Simulation summary

Formula; Case; Functional; Remark; ΔE_seg(L6→L1, the top layer), negative for favourable segregation [eV]; ΔE_seg from layer 6 to layer 2, negative when the atom prefers layer 2 [eV]; 6th-to-3rd-layer segregation energy, negative when segregation is favoured [eV]; Segregation energy to the 4th atomic layer from the 6th (negative = energetically favored) [eV]
GaAs(110) clean surface; neutral Be atom on Ga's site, 1.35 nm² cell; r²SCAN+rVV10; this method missed its lab check; 0.15; 0.13; 0.00; -0.01